First-principles data

HSE run on monoclinic RbScCr2O8 (space group C2/m), neutral scandium vacancy, 48-atom supercell (remark: doubtful: the cell, or its vacuum, may be too small for this result) finished: calculated widest gap near the Fermi level = 2.274 eV, calculated gap between filled and empty levels = 0.401 eV, net spin moment of the cell = 1 μB, largest spin moment on one atom = 0.143 μB
CAM-B3LYP run on NaLiMgCoF6 (space group R3) finished: volume = 11.0 Å³ per atom
LDA run on monoclinic Ga4Al4N7P (space group Cm), neutral gallium vacancy (site 2 of 4), 32-atom host supercell, chemical potentials taken from the elemental phases (remark: doubtful: it includes the strain energy of another functional's geometry) finished: formation energy = 6.07 eV
PET-OMat-S (machine-learned potential) run on Nb3GaC (space group Cmcm), neutral Ga vacancy, 30-atom cell, from the pure elements finished: formation energy = 2.73 eV
r2SCAN-L run on G-phase MnAl12, substitutional silicon on the manganese site, 1-in-4 replacement finished: density of states within about 0.4 eV of the Fermi level = 0.399 states/eV per atom
HSE run on orthorhombic RbCuO2 (space group Cmcm), (100)-oriented surface, t_film = 7.3 Å finished: surface energy = 0.24 J/m²
GGA-PBEsol run on trigonal CsKCd2Sb2 (space group P-3m1), (11-20)-oriented surface, t_film = 9.6 Å finished: ionization potential = 3.75 eV
LDA run on β-ZrSi (space group Cmcm), In substituting for Si, 1 in 12 finished: density of states within about 0.4 eV of the Fermi level = 0.343 states/eV per atom
LDA run on L12 CoNi3 finished: net magnetic moment = 0.88 μB per atom [observed: Co0.25Ni0.75 (alloy, fcc, Fm-3m): saturation moment per atom 0.876 μB (298 K)]
HSE12s run on rhombohedral MgCd4S5 (space group R3m), (11-20)-oriented surface, t_film = 8.2 Å finished: calculated smallest direct gap = 2.967 eV
HSE run on tetragonal TaW2Mo (space group P4mm), (110)-oriented surface, t_film = 4.5 Å finished: work function = 4.60 eV
GGA-PBEsol run on monoclinic Ca5In2 (space group C2/c), neutral calcium vacancy (13-fold site), 28-atom supercell finished: density of states within about 0.4 eV of the Fermi level = 0.805 states/eV per atom
PET-OMat-S (machine-learned potential) run on tetragonal Ge2Si5 (space group I-4m2), neutral germanium self-interstitial, Ge-rich limit, 70-atom supercell finished: formation energy = 3.47 eV
rVV10 run on InSbSTe2 (space group Pm) (remark: without LO-TO splitting) finished: highest zone-center phonon frequency = 236 cm⁻¹
r2SCAN+SOC run on monoclinic La8Al2Ge (space group C2/m), (001)-oriented surface, t_film = 13.4 Å finished: work function = 2.71 eV
HSE run on tetragonal ScCoBN (space group P4/nmm), (100)-oriented surface, t_film = 8.2 Å (remark: doubtful: it includes the strain energy of another functional's geometry) finished: surface energy = 2.52 J/m²